DFT results

Neutral V(Br) in Br₆Li₂Pd (P3̄1m) (periodic cell with 27 atoms) was studied in HSE06+D3(BJ), where its computed largest gap near EF equals 1.533 eV, its computed electronic gap between occupied and empty levels equals 1.533 eV, its total magnetic moment per cell equals 1 μB and its largest atomic spin magnetic moment equals 0.448 μB.
Within DD-r²SCANH, neutral Ru(Al) (next to 4 Al and 4 Ru) in Al₂RuTi (F4̄3m) (periodic cell with 32 atoms) (remark: doubtful: the run may have ended in a false, metastable or unconverged electronic or spin state) is found to have a computed largest gap near EF of 0.453 eV, a computed electronic gap between occupied and empty levels of 0.000 eV, a total magnetic moment per cell of 0.245 μB and a largest atomic spin magnetic moment of 0.077 μB.
N(O) (site 1 of 3) in ZnSiO₃ (zinc metasilicate) (R3m) (N doping level: 4.76%) was studied in HSE06 hybrid DFT, where its computed largest gap near EF equals 2.829 eV, its computed electronic gap between occupied and empty levels equals 2.829 eV, its total magnetic moment per cell equals 1 μB and its largest atomic spin magnetic moment equals 0.588 μB.
Within HISS, a neutral Se vacancy (next to 1 Al and 2 In) in AgIn4AlSe8 (P-42m) (28-atom cell) is found to have a computed largest gap near EF of 1.595 eV and a computed electronic gap between occupied and empty levels of 1.595 eV.